First-principles data

RPBE on rescaled PBEsol geometries gives the Ir (430) surface (Fm-3m) (unreconstructed, vicinal to (110)) (remark: not checked against measurements) a surface energy of 2.7 J m-2. PBEsol on r²SCAN+rVV10 geometries gives a free-standing (010) film of 6 cation layers cut from polar orthorhombic (Pmn21) HfO2 (indexed on a 3.4 × 5.1 × 3.8 Å cell, with 2 H2O taken up on each face per 26 Å² cell) (remark: the same calculation in r2SCAN+rVV10 missed its lab check) a surface energy (mean of both faces, relative to the crystal and free H2O at 0 K) of -0.1 J m-2 and a ΔE_ads per H2O vs. the bare slab (exothermic if negative) of -0.866 eV. PBEsol on r²SCAN+rVV10 geometries gives a free-standing (110) film of 10 cation layers cut from zinc blende (F-43m) ZnO (indexed on a 4.5 × 4.5 × 4.5 Å cell, 2×2 cell, with 3 HF taken up on each face per 58 Å² cell) (remark: not checked against measurements) a surface energy (mean of both faces, relative to the crystal and free HF at 0 K) of -0.2 J m-2, an energy with respect to bulk wurtzite (P63mc) and gas-phase HF at 0 K of -27.0 meV per cation, an energy of the bulk phase the film was cut from, relative to bulk wurtzite (P63mc) of 13.9 meV per cation and a ΔE_ads per HF vs. the bare slab (exothermic if negative) of -1.532 eV. LDA on r²SCAN+rVV10 geometries predicts that a free-standing TiO2(100) thin film (rutile, P42/mnm, 6 cation layers) (2×2 cell, with 1 × (3 O replaced by 2 N) on each face per 54 Å² cell) (remark: not checked against measurements) has a surface energy (mean of both faces, relative to the crystal and free NH3 and H2O at 0 K) of 2.5 J m-2, a substitution energy relative to the bare film per 3 O replaced with 2 N, with NH3 as reactant and H2O as product (negative if favourable) of 4.894 eV and an absolute electrostatic potential energy difference between the vacuum regions on either side of the slab of 0.05 eV. PBEsol on r²SCAN+rVV10 geometries gives a free-standing (100) slab of tetragonal (P42/nmc) Hf0.5Zr0.5O2 with 8 cation layers (indexed on a 3.6 × 3.6 × 5.2 Å cell, Hf and Zr in alternate planes, with 3 HF taken up on each face per 37 Å² cell) (remark: not checked against measurements; it may have no barrier to the lower form; only metastable) a surface energy (mean of both faces, relative to the crystal and free HF at 0 K) of -0.8 J m-2 and an energy with respect to the bulk monoclinic (P21/c) phase and isolated HF at 0 K of -137.5 meV per cation. r²SCAN on r²SCAN+rVV10 geometries predicts that a freestanding (100) film of cubic-phase CeO2 (fluorite, space group Fm-3m) with a thickness of 6 cation layers (with 1 × (O replaced by 2 Cl) on each face per 29 Å² cell) (remark: not checked against measurements) has a surface energy (mean of both faces, relative to the crystal and free HCl and H2O at 0 K) of 0.6 J m-2, an energy relative to the bulk cubic (fluorite, Fm-3m) phase and free HCl and H2O at 0 K of 179.8 meV per cation, a reaction energy relative to the bare film per O replaced by 2 Cl, consuming HCl and releasing H2O (negative if favorable) of -1.997 eV and an absolute electrostatic potential energy difference between the vacuum regions on either side of the slab of 0.00 eV. r²SCAN on r²SCAN+rVV10 geometries predicts that a free-standing GeO2(001) thin film (rutile, P42/mnm, 10 cation layers) (2×2 cell, with 8 H2O taken up on each face per 78 Å² cell) (remark: the same calculation in r2SCAN+rVV10 missed its lab check) has a surface energy (mean of both faces, relative to the crystal and free H2O at 0 K) of -0.4 J m-2 and a ΔE_ads per H2O vs. the bare slab (exothermic if negative) of -1.643 eV. r²SCAN+rVV10 gives an unsupported monoclinic θ-Al2O3(010) film (C2/m, 10 cation layers) (indexed on a 11.8 × 2.9 × 5.6 Å cell, with 6 H2O taken up on each face per 64 Å² cell) (remark: this method missed its lab check) a surface energy (mean of both faces, relative to the crystal and free H2O at 0 K) of -0.4 J m-2 and a ΔE_ads per H2O vs. the bare slab (exothermic if negative) of -1.668 eV. one-shot HSE06 on r²SCAN+rVV10 orbitals and geometries predicts that a freestanding (100)-oriented film of rocksalt AlN (Fm-3m, 8 cation layers thick) (2×2 cell, with 3 H2O taken up on each face per 32 Å² cell) (remark: the same calculation in r2SCAN+rVV10 missed its lab check; it may have no barrier to the lower form; only metastable) has a surface energy (mean of both faces, relative to the crystal and free H2O at 0 K) of -1.0 J m-2 and a ΔE_ads per H2O vs. the bare slab (exothermic if negative) of -1.655 eV.